Calculated properties

Task: estimate the r2SCAN+rVV10 result for a slab model of the monoclinic ZrO2 (110) surface (P21/c, free-standing, 16 cation layers) (bare surfaces) (remark: not checked against measurements).
Answer: distance between cation planes 7 and 8, counting inward from the surface (average of top and bottom faces) 1.514 Å and distance between cation planes 8 and 9, counting inward from the surface (average of top and bottom faces) 2.125 Å

Task: estimate the r2SCAN+rVV10 result for a slab model of the monoclinic Hf0.5Zr0.5O2 (110) surface (P21/c, free-standing, 10 cation layers) (interleaved Hf and Zr atomic planes, adsorbate-free) (remark: not checked against measurements).
Answer: cation sublattice layer spacing L7–L8 (L1 at the face with the higher vacuum level E_vac) 1.442 Å, cation sublattice layer spacing L8–L9 (L1 at the face with the higher vacuum level E_vac) 2.257 Å and cation sublattice layer spacing L9–L10 (L1 at the face with the higher vacuum level E_vac) 1.271 Å